First-principles data

RPBE//rev-vdW-DF2 predicts that the reaction HCOOH* → HCO* + OH* on Rh(211) precovered with 1.7 acac per nm² (1.78 nm² cell, acac: acetylacetonate) (remark: any barrier to entering the layer is left out) has a TS energy vs. gas-phase reactant of 0.48 eV.

RPBE//rev-vdW-DF2 gives the reaction Ir(cod)(Cp)* → Ir(cyclo[CCH2CH2CHCHCH2CH2CH])(Cp)* + H* on Ir(211) precovered with 5.5 H per nm² (1.82 nm² cell, cod: 1,5-cyclooctadiene) (remark: the barrier may be far too high, as the path may not begin at the reactant's lowest pose) a TS energy vs. gas-phase reactant of 1.06 eV and a ΔΔE_TS (covered − clean, each vs. gas phase) of 1.20 eV.

RPBE//rev-vdW-DF2 gives the reaction Ru(EtCp)(dmpd)* → Ru(dmpd)* + (EtCp)* on Ru(0001) precovered with 1.3 dmpd per nm² (1.59 nm² cell, dmpd: 2,4-dimethylpentadienyl) (remark: the path may rise further; a lower path may have been missed; only an estimate, as no saddle converged) a TS energy vs. gas-phase reactant of 3.99 eV.

optB88-vdW//rev-vdW-DF2 predicts that the reaction Ni(CH2CHCH2)(Cp)* → Ni(Cp)* + CH2CHCH2* on Ni/Si-terminated NiSi(111) precovered with 4.3 I per nm² (1.16 nm² cell) (remark: the same calculation in rev-vdW-DF2 missed its lab check on clean surfaces' barriers; the layer rearranges into a higher form than its reference, and a lower one may exist; any barrier to entering the layer is left out) has a TS energy vs. gas-phase reactant of 0.06 eV.